First-principles data

Ge5 Se6 in C2/m was studied in DFT (PBEsol), where its formation enthalpy equals -0.2 eV per atom. Within r²SCAN+D3(BJ), CsRb2NbSe3Te in Cm is found to have an εs of 7. Within PET-OMat-S+D3(BJ) (machine-learned potential), LiHgBr3 in C2/m (remark: without LO-TO splitting) is found to have a highest optical phonon frequency at Γ of 275 cm⁻¹. Cl3 Rb1 V1 in P63/mmc (at the lattice parameters of CsVCl3) was studied in WC, where its magnetic moment equals 0.6 μB per atom.